Computed values

GaAlSb2 in P-4m2, Mn on Ga's site, an ordered alloy | r2SCAN+rVV10 | r_min(Mn–Sb), charge state q = 0: 2.66 Å | Mn dopant offset from the lattice site at q = 0: 0.02 Å | r_min(Mn–Sb), charge state q = -1: 2.68 Å | Mn dopant offset from the lattice site at q = -1: 0.02 Å